## CoNiSn6 [C2/m, monoclinic]
DFT (r2SCAN) results
unscreened plasma energy of the conduction electrons: 3.77 eV
unscreened plasma energy (minimum over polarisation directions): 3.66 eV
lowest plasmon frequency: 14.22 eV
−ε1/ε2 at 633 nm: 0.32
solar absorptance of an opaque sample: 33 %
light transmittance τv of a 10 nm layer: 17 %

## Sr2In2Al [C2/m, monoclinic]
DFT (r2SCAN) results
unscreened plasma energy of the conduction electrons: 2.68 eV
unscreened plasma energy (minimum over polarisation directions): 1.64 eV
lowest plasmon frequency: 10.93 eV
solar absorptance of an opaque sample: 45 %
light transmittance τv of a 10 nm layer: 21 %
hyperbolic window width: 0.00 eV

## InBi4 [C2/m]
r2SCAN+rVV10 results
unscreened plasma energy of the conduction electrons: 5.20 eV
unscreened plasma energy (minimum over polarisation directions): 3.88 eV
lowest plasmon frequency: 12.84 eV
−ε1/ε2 at 633 nm: 1.3
solar absorptance of an opaque sample: 19 %
light transmittance τv of a 10 nm layer: 19 %

## Ba2AuZn3 [Fmmm, orthorhombic]
DFT (r2SCAN) results
unscreened plasma energy of the conduction electrons: 4.17 eV
unscreened plasma energy (minimum over polarisation directions): 3.79 eV
lowest plasmon frequency: 7.58 eV
−ε1/ε2 at 633 nm: 1.1
solar absorptance of an opaque sample: 31 %
light transmittance τv of a 10 nm layer: 44 %

## Ba2GaGe3 [Fmmm]
DFT (r2SCAN) results
unscreened plasma energy of the conduction electrons: 3.74 eV
unscreened plasma energy (minimum over polarisation directions): 1.93 eV
lowest plasmon frequency: 11.50 eV
solar absorptance of an opaque sample: 51 %
light transmittance τv of a 10 nm layer: 31 %
hyperbolic window width: 0.00 eV

## ReTc2N [P-6m2, hexagonal]
DFT (r2SCAN) results
unscreened plasma energy of the conduction electrons: 5.99 eV
unscreened plasma energy (minimum over polarisation directions): 5.29 eV
lowest plasmon frequency: 15.08 eV
solar absorptance of an opaque sample: 43 %
light transmittance τv of a 10 nm layer: 14 %
hyperbolic window width: 0.00 eV

## Nb2AuIn [I4/mmm, tetragonal]
DFT (r2SCAN) results
unscreened plasma energy of the conduction electrons: 5.04 eV
unscreened plasma energy (minimum over polarisation directions): 3.97 eV
lowest plasmon frequency: 13.96 eV
solar absorptance of an opaque sample: 42 %
light transmittance τv of a 10 nm layer: 19 %
hyperbolic window width: 0.00 eV

## LaAu2InGe [P4/nmm, tetragonal]
DFT (r2SCAN) results
unscreened plasma energy of the conduction electrons: 4.85 eV
unscreened plasma energy (minimum over polarisation directions): 4.76 eV
lowest plasmon frequency: 12.29 eV
solar absorptance of an opaque sample: 44 %
light transmittance τv of a 10 nm layer: 25 %
hyperbolic window width: 0.00 eV

## Y2Cu6Zn [P-3m1]
DFT (r2SCAN) results
unscreened plasma energy of the conduction electrons: 4.65 eV
lowest plasmon frequency: 12.81 eV
−ε1/ε2 at 633 nm: 0.96
solar absorptance of an opaque sample: 30 %
light transmittance τv of a 10 nm layer: 32 %
hyperbolic window width: 0.00 eV

## ErNb6Sn5 [R-3m, rhombohedral]
DFT (r2SCAN) results
unscreened plasma energy of the conduction electrons: 1.90 eV
unscreened plasma energy (minimum over polarisation directions): 0.99 eV
lowest plasmon frequency: 17.34 eV
solar absorptance of an opaque sample: 45 %
light transmittance τv of a 10 nm layer: 24 %
hyperbolic window width: 0.00 eV

## Ti4PdCu [P4/mmm, tetragonal]
DFT (r2SCAN) results
unscreened plasma energy of the conduction electrons: 3.18 eV
unscreened plasma energy (minimum over polarisation directions): 2.68 eV
lowest plasmon frequency: 11.88 eV
−ε1/ε2 at 633 nm: 0.11
solar absorptance of an opaque sample: 40 %
light transmittance τv of a 10 nm layer: 16 %

## La2PtCuSi4 [Amm2, orthorhombic]
DFT (r2SCAN) results
unscreened plasma energy of the conduction electrons: 3.38 eV
unscreened plasma energy (minimum over polarisation directions): 3.13 eV
lowest plasmon frequency: 15.38 eV
−ε1/ε2 at 633 nm: 0.01
solar absorptance of an opaque sample: 44 %
light transmittance τv of a 10 nm layer: 26 %

## Rh2IrInB [P4/mmm, tetragonal]
DFT (r2SCAN) results
unscreened plasma energy of the conduction electrons: 3.52 eV
unscreened plasma energy (minimum over polarisation directions): 3.41 eV
lowest plasmon frequency: 17.63 eV
solar absorptance of an opaque sample: 45 %
light transmittance τv of a 10 nm layer: 16 %
hyperbolic window width: 0.00 eV

## Mg2IrZn [Pmmn, orthorhombic]
DFT (r2SCAN) results
unscreened plasma energy of the conduction electrons: 5.14 eV
unscreened plasma energy (minimum over polarisation directions): 4.52 eV
lowest plasmon frequency: 15.02 eV
−ε1/ε2 at 633 nm: 0.33
solar absorptance of an opaque sample: 36 %
light transmittance τv of a 10 nm layer: 23 %

## DyZn3 [Pnma, orthorhombic]
DFT (r2SCAN) results
unscreened plasma energy of the conduction electrons: 3.73 eV
unscreened plasma energy (minimum over polarisation directions): 3.24 eV
lowest plasmon frequency: 13.57 eV
−ε1/ε2 at 633 nm: 0.07
solar absorptance of an opaque sample: 40 %
light transmittance τv of a 10 nm layer: 22 %

## GaHf4Se8 [R-3m, rhombohedral]
r2SCAN+rVV10 results
unscreened plasma energy of the conduction electrons: 2.30 eV
unscreened plasma energy (minimum over polarisation directions): 0.62 eV
lowest plasmon frequency: 0.94 eV
width of the transparency window above the plasmon: 0.69 eV
solar absorptance of an opaque sample: 67 %
light transmittance τv of a 10 nm layer: 38 %

## PtAuSn2 [P-3m1, trigonal]
DFT (r2SCAN) results
unscreened plasma energy of the conduction electrons: 6.44 eV
unscreened plasma energy (minimum over polarisation directions): 5.58 eV
lowest plasmon frequency: 13.21 eV
−ε1/ε2 at 633 nm: 0.57
solar absorptance of an opaque sample: 30 %
light transmittance τv of a 10 nm layer: 21 %

## Ti2RuB2 [P4/mbm, tetragonal]
DFT (r2SCAN) results
unscreened plasma energy of the conduction electrons: 2.21 eV
unscreened plasma energy (minimum over polarisation directions): 1.88 eV
lowest plasmon frequency: 11.93 eV
solar absorptance of an opaque sample: 43 %
light transmittance τv of a 10 nm layer: 17 %
hyperbolic window width: 0.00 eV

## CaGa2Al2 [I4/mmm, tetragonal]
DFT (r2SCAN) results
unscreened plasma energy of the conduction electrons: 4.66 eV
unscreened plasma energy (minimum over polarisation directions): 3.20 eV
lowest plasmon frequency: 13.94 eV
solar absorptance of an opaque sample: 42 %
light transmittance τv of a 10 nm layer: 12 %
hyperbolic window width: 0.36 eV

## CoNiP6 [C2/m]
DFT (r2SCAN) results
unscreened plasma energy of the conduction electrons: 2.55 eV
unscreened plasma energy (minimum over polarisation directions): 2.18 eV
lowest plasmon frequency: 21.28 eV
solar absorptance of an opaque sample: 56 %
light transmittance τv of a 10 nm layer: 23 %
hyperbolic window width: 0.00 eV

## Sc3Zn2In4 [C2/m, monoclinic]
DFT (r2SCAN) results
unscreened plasma energy of the conduction electrons: 4.12 eV
unscreened plasma energy (minimum over polarisation directions): 3.84 eV
lowest plasmon frequency: 12.91 eV
solar absorptance of an opaque sample: 45 %
light transmittance τv of a 10 nm layer: 24 %
hyperbolic window width: 0.00 eV

## ScPd12Bi3 [P4/mmm, tetragonal]
DFT (r2SCAN) results
unscreened plasma energy of the conduction electrons: 2.98 eV
unscreened plasma energy (minimum over polarisation directions): 1.81 eV
−ε1/ε2 at 633 nm: 0.03
solar absorptance of an opaque sample: 39 %
light transmittance τv of a 10 nm layer: 15 %
hyperbolic window width: 0.00 eV

## Y3NbAl8 [R3m]
DFT (r2SCAN) results
unscreened plasma energy of the conduction electrons: 2.33 eV
unscreened plasma energy (minimum over polarisation directions): 1.91 eV
lowest plasmon frequency: 15.22 eV
solar absorptance of an opaque sample: 42 %
light transmittance τv of a 10 nm layer: 16 %
hyperbolic window width: 0.00 eV

## Li2ZnSi [P6_3/mmc, hexagonal]
DFT (r2SCAN) results
unscreened plasma energy of the conduction electrons: 2.95 eV
unscreened plasma energy (minimum over polarisation directions): 1.72 eV
lowest plasmon frequency: 0.89 eV
width of the transparency window above the plasmon: 0.25 eV
solar absorptance of an opaque sample: 62 %
light transmittance τv of a 10 nm layer: 35 %

## Mn2Ni3Zn [P4/mmm, tetragonal]
DFT (r2SCAN) results
unscreened plasma energy of the conduction electrons: 5.94 eV
lowest plasmon frequency: 14.30 eV
−ε1/ε2 at 633 nm: 0.17
solar absorptance of an opaque sample: 40 %
light transmittance τv of a 10 nm layer: 33 %
hyperbolic window width: 0.00 eV

## Mg2Ni3Si [P6_3/mmc, hexagonal]
DFT (r2SCAN) results
unscreened plasma energy of the conduction electrons: 3.71 eV
unscreened plasma energy (minimum over polarisation directions): 2.97 eV
lowest plasmon frequency: 17.13 eV
−ε1/ε2 at 633 nm: 0.52
solar absorptance of an opaque sample: 36 %
light transmittance τv of a 10 nm layer: 33 %

## Y4SiAsSe2 [P2/m, monoclinic]
DFT (r2SCAN) results
unscreened plasma energy of the conduction electrons: 3.77 eV
unscreened plasma energy (minimum over polarisation directions): 3.64 eV
lowest plasmon frequency: 1.05 eV
width of the transparency window above the plasmon: 0.00 eV
solar absorptance of an opaque sample: 63 %
light transmittance τv of a 10 nm layer: 47 %

## BaAg2Sn2 [P4/nmm, tetragonal]
DFT (r2SCAN) results
unscreened plasma energy of the conduction electrons: 4.97 eV
unscreened plasma energy (minimum over polarisation directions): 3.82 eV
lowest plasmon frequency: 10.72 eV
−ε1/ε2 at 633 nm: 0.61
solar absorptance of an opaque sample: 39 %
light transmittance τv of a 10 nm layer: 48 %

## SrNi5B2 [Immm, orthorhombic]
DFT (r2SCAN) results
unscreened plasma energy of the conduction electrons: 3.79 eV
unscreened plasma energy (minimum over polarisation directions): 2.87 eV
lowest plasmon frequency: 13.38 eV
−ε1/ε2 at 633 nm: 0.27
solar absorptance of an opaque sample: 40 %
light transmittance τv of a 10 nm layer: 23 %

## YNi7O12 [Im-3, cubic]
r2SCAN+U results
unscreened plasma energy of the conduction electrons: 2.63 eV
solar absorptance of an opaque sample: 63 %
light transmittance τv of a 10 nm layer: 59 %
mean imaginary dielectric constant ε₂ due to interband transitions at wavelengths of 800 to 2500 nm: 12

## Zr6Sn2C [Fm-3m, cubic]
DFT (r2SCAN) results
unscreened plasma energy of the conduction electrons: 1.59 eV
lowest plasmon frequency: 16.84 eV
solar absorptance of an opaque sample: 47 %
light transmittance τv of a 10 nm layer: 24 %
mean imaginary dielectric constant ε₂ due to interband transitions at wavelengths of 800 to 2500 nm: 44

## Ba2YS3 [C2/m]
r2SCAN+rVV10 results
unscreened plasma energy of the conduction electrons: 3.36 eV
lowest plasmon frequency: 1.67 eV
width of the transparency window above the plasmon: 1.85 eV
solar absorptance of an opaque sample: 61 %
light transmittance τv of a 10 nm layer: 96 %
hyperbolic window width: 0.00 eV